Crystal & Symmetry & Theory & Formation energy from the elements [eV atom⁻¹] \\
\hline
AlBNSb & R3m, No. 160 & DFT-PBEsol & 0.05 \\